| compound | space group | system | functional | remark | ⁶⁷Zn HFC tensor eigenvalue of least magnitude [MHz] | intermediate-magnitude principal value of the ⁶⁷Zn hyperfine tensor [MHz] | ⁶⁷Zn A-tensor principal value (largest by magnitude) [MHz] |
|---|---|---|---|---|---|---|---|
| gallium nitride (GaN) | - | Zn-on-Ga substitution paired with a Cd-on-Ga substitution, charge 0, spin 1, about C1 symmetry, nucleus: Zn with 4 N at 2.00 to 2.02 Å, part of the defect, 2.02 Å from the atom with the most spin | HSE06 | the isotropic part lacks core polarization | -15.3 | -19.7 | -25.0 |
| indium gallium zinc oxide (InGaZnO$_{4}$) | P2/m, no. 10 | Sn-on-Ga substitution paired with a Li-on-Zn substitution, Ga and Zn ordered in rows, charge +1, spin 1/2, about C1 symmetry, nucleus: Zn with 4 O at 1.92 to 1.97 Å, 2.57 Å from the atom with the most spin | HSE06 | the isotropic part lacks core polarization | -11.5 | -16.3 | -16.5 |
| zinc oxide (ZnO) | - | Pd-on-Zn substitution, charge 0, spin 1, about Cs symmetry, nucleus: Zn with 4 O at 1.97 to 1.98 Å, 3.2 Å from the atom with the most spin | HSE06 | the isotropic part lacks core polarization | -1.85 | -2.13 | -2.55 |